- substrate-free HfO2 film with a thickness of 6 cation layers, cut parallel to the (001) plane of the polar Pca21 crystal, P ∥ c, 2 H2O(ads) per face and 1 H⁺ transferred (+ face → − face) per 26 Å² cell: PBEsol on r²SCAN+rVV10 geometries (remark: not checked against measurements) surface energy σ (mean of both faces, relative to the crystal and free H2O at 0 K) -0.3 J/m², relative energy ΔE taking the bulk m-phase (P21/c) and isolated H2O at 0 K as zero -20.0 meV per cation, parent bulk phase energy with the monoclinic (P21/c) bulk set to zero 60.0 meV per cation
- low-density amorphous InGaZnO4 (5.53 g/cm³), Ga atom (neighbours O at 1.84, 1.86 and 1.89 Å; H at 1.65 Å; nearest metal Zn at 2.86 Å; 1.65 Å from the defect) at an O vacancy holding two H (charge 0; as two H on metals; the missing O was bonded to 1 In and 2 Ga; nearest metals Ga at 1.6 Å, In at 2.2 Å, Ga at 2.5 Å, Zn at 2.9 Å and Ga at 3.6 Å): LAK on r²SCAN geometries (remark: such values missed their lab check; a learned potential made the glass) NQCC C_Q for Ga-71 -9.3 MHz, quadrupolar asymmetry 0.64
- Si-terminated MnP-type RhSi(011) with one Si atom replaced by C at a depth of 2.6 Å, b < a < c setting: RPBE on rescaled rev-vdW-DF2 geometries (remark: the same calculation in rev-vdW-DF2 missed its lab check on pure metals) reaction energy for C substitution on the Si site, consuming CH4(g) and producing 2 H2(g) and Si(s) 4.91 eV, segregation energy E_seg with respect to the same type of site at a depth of 4.2 Å (negative if this site is favoured) -0.40 eV
- clean (110) surface of RuAl, Ru atom (in O3Ru; bonded to 3 O, and to 2 Ru of the surface) of reacted RuO4 (split into O2Ru (on Al and Ru) and 2 × O (on Al and Ru)), at a coverage of 1.00/nm²: PBEsol ΔSCF on r²SCAN+rVV10 geometries (remark: its lab check passed, but had no case like this; its calibration, in a metal, may not carry over; other products may be lower; less sure for a transition metal in a compound) Ru 3d5/2 XPS peak position on a Fermi-referenced binding-energy scale calibrated with one measured line 280.77 eV
- diamond cubic Si in Fd-3m, interstitial Ni, neutral: r²SCAN + T-matrix and Boltzmann transport (remark: this method missed its lab check; rough, as an atom is too loosely held to be harmonic) lattice heat conductivity for 1 × 10¹⁷ defects per cubic centimetre at 300 K 164 W/m·K, phonon thermal conductivity at 300 K and a defect density of 1 × 10¹⁸ cm⁻³ 161 W/m·K, kL (300 K, defect conc. 1e19 cm⁻³) 138 W/m·K, phonon thermal conductivity at 300 K and a defect density of 1 × 10²⁰ cm⁻³ 77.9 W/m·K, phononic thermal conductivity at 300 K with 1 × 10²¹ defects per cubic centimetre 29.5 W/m·K
- surface reaction CH3C(CH2)O_ads → CH3CO_ads + CH2_ads over Mo(110): rev-vdW-DF2 (remark: this method missed its lab check) activation barrier relative to the adsorbed reactant 0.69 eV
- gas-phase dissociative electron attachment e⁻ + InMe(iPr) → InMe + iPr⁻: PBE0-D3(BJ)//ωB97X-D3(BJ) (remark: not checked against measurements) thermochemical threshold Eth(0 K) 1.10 eV
- H-terminated Ge dangling bond (Ge2O≡Ge-H) near the HfO2/Ge(001) interface, 0.3 Å deep in Ge, interface 2, bottom Ge(001)/HfO2 interface: HSE06 hybrid DFT (remark: one site in one model; a lower structure may be missing; not checked against measurements) Eb(H) at constant q = 0 (vs. free H atom, Eb > 0 means bound) 3.03 eV, binding energy relative to an isolated H atom with the Fermi level at the Ge valence band maximum (positive = bound) 3.03 eV, energy required to remove H as a free atom with EF at the center of the Ge bandgap 2.72 eV, binding energy Eb with respect to a free H atom (EF at the Ge CBM, Eb > 0 if bound) 2.39 eV
- uncovered (0001) face of alpha-phase Al2O3, reaction NH3 → NH2* + H* (dissociative adsorption), 1.37 nm² supercell: r²SCAN+rVV10 (remark: not checked against measurements) energy of adsorption before reaction, with negative values for bound states -1.82 eV, E(product) − E(separated reactants) -0.97 eV, reaction energy relative to the separated reactants, product at the best site found -1.18 eV
- amorphous oxide of In and Zn in the atomic ratio 1:1, In atom (bonded to 6 O at 2.10 to 2.28 Å), pristine, quenched model 1: LAK on r²SCAN geometries (remark: such values missed their lab check, which had only other elements; a learned potential made the glass; the sign means little, as η is near 1) nuclear quadrupole interaction constant C_Q(¹¹⁵In) 177 MHz
- free-standing TiO2(001) thin film (rutile, P42/mnm, 9 cation layers), clean surface: r²SCAN+rVV10 (remark: not checked against measurements; the k-mesh can miss a band edge) EA (bulk band edge, mean of both faces) 3.65 eV
- Cu2O(100) with 5.6×10¹⁴ cm⁻² bridging OH (copper native oxide model), reaction O-H* + Ru(tmm)(CO)3 → O-Ru(CO)3(tmm·H)* (Ru(tmm)(CO)3 = tricarbonyl(trimethylenemethane)ruthenium) at a full inhibitor layer of 3-hexyne (bound by hexyne + H* → C6H11*; 2.8 per nm²), less one molecule per cell,, 1.43 nm² surface unit cell, gas-phase pressure of 10 Pa: transition-state theory on HSE06-D3(BJ)//r²SCAN+rVV10 (remark: not checked against measurements; the product can fall back, so it assumes a further step that takes 1 s; with estimated vibrations) log10(net TOF / s⁻¹) at 150 °C, without competing reactions -20.2, log10(net TOF / s⁻¹) at 250 °C, without competing reactions -19.0, log10(net TOF / s⁻¹) at 350 °C, without competing reactions -18.2
- conversion of RhCl(CO)2* + Al* to Rh(CO)2* + AlCl* over RhAl(110) with a mixed Al–Rh termination: rev-vdW-DF2 (remark: this method puts whole depositions too far uphill) reaction energy relative to isolated adsorbed species, without coadsorbate interactions -1.51 eV
- Ca-substituted m-phase ZrO2 (P21/c) with a Ca cation fraction of 3.12% and a compensating O-vacancy fraction of 1.56%, epitaxially strained to the (001) plane of the polar phase at +2% biaxial strain, in its own lowest-energy orientation, single Zr31CaO63 SQS: r2SCAN meta-GGA (remark: not checked against measurements) energy above the polar Pca2_1 film -74.8 meV per formula unit
- cristobalite-like GeSe2 in I-42d, P interstitial defect: r²SCAN+rVV10 Bader charge on P for defect charge state q = +1 0.13 e, Bader charge on P for defect charge state q = 0 -0.16 e, Bader charge on P for defect charge state q = -1 -0.24 e
- tetragonal BaMg2Si2 in I4/mmm, geometry optimized at the r²SCAN level: PBEsol + Boltzmann transport with a constant mean free path (remark: the same calculation in r2SCAN missed its lab check) ordinary RH at 295 K (H ∥ a, low-field limit, negative if electron-like) -2.74 ×10⁻¹⁰ m³/C, low-field ordinary Hall coefficient RH at 295 K for B ∥ c -9.99 ×10⁻¹⁰ m³/C, ordinary Hall effect (OHE) coefficient averaged over orientations at 295 K (weak field, negative for electrons) -5.16 ×10⁻¹⁰ m³/C
- the reaction CH3CH2CH2CH2* → CH3CH2CH2CH* + H* on Si-terminated CoSi2(111): harmonic transition-state theory on optB88-vdW//rev-vdW-DF2 (remark: the same calculation in rev-vdW-DF2 missed its lab check on barriers) lg(k_fwd/s⁻¹) at 200 °C 6.4, lg(k_fwd/s⁻¹) at 300 °C 7.5, lg(k_fwd/s⁻¹) at 400 °C 8.2, log10 of the backward rate constant in site⁻¹ s⁻¹ at 300 °C and unit coverages 9.7
- hydroxylated α-cristobalite SiO2(101) with 4.9 single silanols per nm², reaction O-Sn(NMe2)3* + NH3 → O-Sn(NH2)(NMe2)2* + HNMe2 (co-reactant's ligand exchange; following O-H* + Sn(NMe2)4 → O-Sn(NMe2)3* + HNMe2; the grafted Sn is bonded to one O of the surface), 1.63 nm² supercell: transition-state theory on RPBE//r²SCAN+rVV10 (remark: r2SCAN+rVV10 missed its lab check on barriers; the products lie above the transition state) common logarithm of the barrier-crossing frequency per free site, in s⁻¹, from the gas at 1 Torr and 100 °C -5.2, common logarithm of the barrier-crossing frequency per free site, in s⁻¹, from the gas at 1 Torr and 200 °C -3.9, common logarithm of the barrier-crossing frequency per free site, in s⁻¹, from the gas at 1 Torr and 300 °C -3.0, common logarithm of the barrier-crossing frequency per free site, in s⁻¹, from the gas at 1 Torr and 400 °C -2.4, log k (base 10, s⁻¹) referenced to the adsorbed state, T = 100 °C 1.7, log k (base 10, s⁻¹) referenced to the adsorbed state, T = 200 °C 3.8
- Ir in Fm-3m, Ir vacancy: PBEsol + transition-state theory with r²SCAN vibrations (remark: the same calculation in r2SCAN missed its lab check on diffusion in compounds, but not in pure metals) lg D of the migrating defect, D in cm² s⁻¹, 300 °C -24.8
- first-order saddle point along the gas-phase silylation pathway from CuCl + Si2H6 to Cu(SiH3) + SiH3Cl, on the S = 0 spin surface: ωB97X-D3(BJ) magnitude of ν_imag 201 cm⁻¹, Cu···Si separation in the additional bonding contact between the reactants 2.35 Å, Cu-Si Mayer bond order (extra bond between the reactants) 0.52, sum of Hirshfeld atomic charges Σq over the fragment from reactant 1 0.11 e
- amorphous Si3N4 with 4.3×10¹⁴ cm⁻² NH2 and 4.3×10¹⁴ cm⁻² NH, reaction N-[C4H8O]* + Ru(EtCp)2 → N-Ru(EtCp)* + [C4H8O]EtCp* (Ru(EtCp)2 = bis(ethylcyclopentadienyl)ruthenium) at a full inhibitor layer of butanal (bound by butanal → C4H8O*; 0.9 per nm²), 1.16 nm² surface unit cell, gas-phase pressure of 10 Pa: transition-state theory on ωB97M-V//r²SCAN+rVV10 (remark: not checked against measurements; a structure isn't fully relaxed; from a constrained structure, not a true saddle; its edge-sharing tetrahedra may be unusually reactive; one patch of a glass that a learned potential made; the final products' energy is unknown; the slab has a lower form; with estimated vibrations) log10(net TOF / s⁻¹) at 150 °C, without competing reactions -63.6, log10(net TOF / s⁻¹) at 250 °C, without competing reactions -51.7, log10(net TOF / s⁻¹) at 350 °C, without competing reactions -43.6
- cubic Nb in Im-3m, substitutional As impurity: r2SCAN meta-GGA Ω_rel (supercell size: 216 sites) -4.0 Å3, d_min(defect–Nb) 2.86 Å, Bader charge on the As point-defect atom -1.26 e
- bare TiN(100) slab, reaction [CH3O]* + Mo(NtBu)2(NMe2)2 → NMe2* + [CH3O]Mo(NtBu)2(NMe2) (Mo(NtBu)2(NMe2)2 = bis(tert-butylimido)bis(dimethylamido)molybdenum) at a full inhibitor layer of trimethoxy(propyl)silane (bound by Si(nPr)(OMe)3 → SiC5H13O2* + CH3O*; 1.7 per nm²), 1.78 nm² surface unit cell, gas-phase pressure of 10 Pa: transition-state theory on r²SCAN+rVV10 (remark: not checked against measurements; a higher saddle may lie on the way; an unconfirmed saddle; its electronic state is in doubt; with estimated vibrations) Arrhenius activation energy Ea with the adsorbed state as initial state, T = 250 °C 1.74 eV, log10 of the forward prefactor in s⁻¹ at 250 °C, with the adsorbed state as the initial state 8.6, base-10 logarithm of the unimolecular rate constant from the adsorbed state in s⁻¹ at 250 °C -8.2
- AlCl3 adsorbed on bare NiSi(010), in the setting Pnma, whose b is the shortest axis, coverage 0.89 per nm², intact: r²SCAN+rVV10 (remark: the thin slab distorts; the surface is metastable, as it has a lower form) adsorbate net charge from Bader analysis -0.11 e, adsorption-induced work function change 0.48 eV
- hexagonal WC in P-6m2, randomly placed Si atoms on W sites, 6% of W sites, equivalent to 2.9 per 100 total lattice sites: r²SCAN on PBEsol geometries approx. W share of PDOS(EF) 82 %, approx. C share of PDOS(EF) 17 %, approx. Si share of PDOS(EF) 1 %
- the reaction SiH3SiH2* → SiH3* + SiH2* on Mo/Si-terminated tetragonal MoSi2(110): harmonic transition-state theory on RPBE//rev-vdW-DF2 (remark: an adsorbate has partly split) lg(k_fwd/s⁻¹) at 200 °C 7.0, lg(k_fwd/s⁻¹) at 300 °C 8.1, lg(k_fwd/s⁻¹) at 400 °C 8.8
- dissociative attachment process e + HfHF2 → F⁻ + HfHF in the gas phase: B2GP-PLYP-D3(BJ)//ωB97X-D3(BJ) (remark: not checked against measurements) thermochemical threshold Eth(0 K) 3.75 eV
- NbN in P-6m2, Ru on Nb's site, rich limits set by the pure elements or spontaneous vacancies, ignoring other compounds: PBEsol on r²SCAN geometries (remark: not checked against measurements) defect formation energy of dissolved Ru, Nb-rich chemical potentials, bulk Ru reference 3.72 eV, defect formation energy of dissolved Ru, N-rich chemical potentials, bulk Ru reference 1.06 eV
- Ru(CH3C(CH)CHC(CH2)CH3)(EtCp) adsorbed on Ru(10-15): r²SCAN+rVV10//rev-vdW-DF2 (remark: the same calculation in rev-vdW-DF2 missed its lab check) ΔEf (vs. Ru(s), CH4(g), H2(g)) 10.28 eV
- Si(001)-(2×1):H with one Ga atom in the nearest like top-layer position not directly bonded to the reaction site, which is itself not part of the H coverage, reaction Cl* + H* → HCl(g) (recombinative desorption) at the two atoms of one dimer (Si-Cl and Si-H), Ga without H, 2.36 nm² supercell: rev-vdW-DF2//r²SCAN+rVV10 (remark: r2SCAN+rVV10 missed its lab check on barriers; the saddle may be that of another motion) activation energy 2.55 eV, reverse activation energy from the adsorbed products 0.02 eV, maximum uphill energy along the full pathway through desorption, from any state to any later one 2.77 eV
- amorphous oxide of In and Ga in the atomic ratio 3:1, Ga atom (bonded to 5 O; 2.67 Å from the defect) at interstitial H (charge +1; as a hydroxyl; nearest metals In at 2.4 Å, Ga at 2.7 Å, In at 2.7 Å, In at 2.8 Å and In at 2.9 Å): r2SCAN meta-GGA (remark: not checked against measurements; a learned potential made the glass; without the cell's charged background, about 0.2 eV higher per unit of positive charge; with the core hole its sign may differ) initial-state Ga 1s core-level binding energy shift relative to the Ga average in the defect-free film 0.05 eV, Ga 1s binding energy shift in the initial-state approximation, relative to the same atom without the defect 0.12 eV
- reaction Ti(N(CH3)2)2Cl* + AlH3Cl* → TiH(N(CH3)2)2Cl* + AlH2Cl* on Al-terminated γ-TiAl(110): r²SCAN+rVV10//rev-vdW-DF2 (remark: this method puts whole depositions too far uphill; a bond is so stretched that an adsorbate may be little more than its pieces; the slab's lower magnetic state isn't used) reaction energy relative to isolated adsorbed species, without coadsorbate interactions -0.19 eV